Computed values

## Zn2SSe [P3m1], -2.25% uniaxial strain along [0001]
GGA-PBEsol results
energy relative to the unstrained cell: 3.922 meV/atom
uniaxial stress, positive in tension: -2.604 GPa

## AlIn₂N₆Sc₃ [P31m], using the Ga₃AlIn₂N₆ cell parameters
r²SCAN results
remark: doubtful
hole mass (harmonic mean over directions): 1.637 m_e

## ordered W₀.₂₅Mo₀.₇₅SSe [Cm], [001] axis strained uniaxially by +3%
MACE-MPA-0+D3(BJ) (machine-learned potential) results
volume: 19.4 Å³/atom

## HfSiO4 [C2], at 4 GPa
optB88-vdW results
hole mass (harmonic mean over directions): 2.917 m_e

## AsB₃O₆ [C2]
GLLB-SC results
electron effective mass: 1.34 m_e

## rutile ZnF2 [P42/mnm]
GW (G0W0@PBE) results
computed smallest direct gap: 6.977 eV
observed: band gap 7.0 eV

## CaClNSr [R3m]
PET-OMAD-S (machine-learned potential) results
remark: without LO-TO splitting
highest zone-center phonon: 412 cm-1

## CNRuTi [R3m]
revTPSS results
density of states within about 0.2 eV of the Fermi level: 0.711 states/eV per atom
mean Fermi velocity: 2.237 10⁵ m/s